First-principles data

amorphous Dy0.9Ta0.1O0.97N0.42 on GaN by r²SCAN (remark: a learned potential made the glass) => insulator density 8.287 g/cm^3, relative permittivity of the insulating film at optical frequencies 4.581
4H-SiC(0001) contacted by ScAg by r²SCAN => interfacial energy σ 0.97 J/m²
Ir(111) on LiCl(001) (rock salt structure) by r2SCAN+rVV10 (remark: this method failed a lab check: a work of adhesion's change between two substrates) => work of separation 0.45 J/m², W_adh (upper limit 2 × metal surface energy) 0.45 J/m², angle of contact 148 deg
arsenene on InSe by r2SCAN+rVV10 => areal binding energy 11.68 meV/Å^2, interlayer distance 3.593 angstrom, interface dipole potential step -0.041 eV
Cu(111)/CaMoO4(112) interface by r2SCAN+rVV10 => interfacial distance 1.39 angstrom
SrMg(110) on top of Mo3B2(100) by r2SCAN+rVV10 => work of separation 2.55 J/m², shortest film–substrate distance 2.79 angstrom, ΔΦ (SrMg relative to Mo3B2) -1.62 eV
InGaP2(001) contacted by VAu2 by r²SCAN => interfacial energy σ 0.63 J/m²
GaN–Nd0.9Sc0.1O1.5 interface by r²SCAN (remark: a learned potential made the glass) => insulator density 6.361 g/cm^3, relative permittivity of the insulating film at optical frequencies 4.146
Ru3Ag–HfO2 interface by r²SCAN (remark: a learned potential made the glass) => vacuum work function of the electrode cleaved from the insulator 4.196 eV, unrelaxed work of separation 1.164 J/m²
Nb(110)/BaF2(110) interface by r2SCAN+rVV10 (remark: this method failed a lab check: a work of adhesion's change between two substrates) => work of separation 0.53 J/m², W_adh (upper limit 2 × metal surface energy) 0.53 J/m², angle of contact 142 deg
Tc–ZrO2 interface by r²SCAN (remark: a learned potential made the glass) => vacuum work function of the electrode cleaved from the insulator 4.254 eV, unrelaxed work of separation 2.843 J/m²
GaN–Al0.6Hf0.4O1.7 interface by r2SCAN with hybrid band edges (remark: a learned potential made the glass; this method failed a lab check: barrier for electrons) => ΔEc (Al0.6Hf0.4O1.7 relative to GaN) 2.363 eV